First-principles data

CmS<sub>2</sub> (P2<sub>1</sub>/c)
functional: r²SCAN
formation energy from the elements: -1.9 eV/atom

Zn<sub>7</sub>Sc<sub>2</sub> (Cmcm)
functional: r²SCAN
calculated E<sub>gap</sub>: 0.0 eV

YSc2Cu4Si4 (Immm)
functional: r²SCAN
elastic stiffness constant C<sub>11</sub>: 237 GPa
elastic stiffness constant C<sub>12</sub>: 78.5 GPa
elastic stiffness constant C<sub>13</sub>: 56.2 GPa
elastic stiffness constant C<sub>22</sub>: 229 GPa
elastic stiffness constant C<sub>23</sub>: 63.6 GPa
elastic stiffness constant C<sub>33</sub>: 248 GPa

Ni<sub>7</sub>SbAs<sub>2</sub> (I4/mmm), antimony-121 Mössbauer spectra
functional: r²SCAN
Sb isomer shift δ (vs. InSb): 3.50 mm/s
signed quadrupole coupling constant (QCC) of Sb: 1.39 mm/s
electric field gradient V<sub>zz</sub> at Sb: -3.16 ×10²¹ V/m²
asymmetry parameter of the electric field gradient at Sb: 0.00

Na3Ba2NpSe6 (C2/m)
functional: r2SCAN+rVV10 shifted to the HSE06 gap
zero-frequency electronic refractive index: 2.53
electronic contribution to the dielectric constant: 6.40
optical constant n at 589 nm: 2.44
Δn (long-wavelength limit): 0.109
birefringence Δn at 589 nm: 0.138
threshold energy for direct absorption of 1 per micrometer: 1.20 eV

Ba2Mg6AgAl (R-3m)
functional: r²SCAN
width of the hyperbolic region: 0.00 eV
interband ε<sub>2</sub> averaged over 800–2500 nm: 40

La3RhGa (C2/m)
functional: r²SCAN
modulus of elasticity in shear: 14.9 GPa
E-modulus: 40.3 GPa
Poisson ratio: 0.35
ρ: 6.91 g/cc
bulk modulus −V(∂P/∂V): 44.5 GPa
elastic anisotropy (universal index): 1.8

Ir<sub>9</sub>CoNb<sub>2</sub> (P4/mmm)
functional: r²SCAN
worst-axis ρ<sub>0λ</sub>: 26.3 ×10⁻¹⁶ Ω m²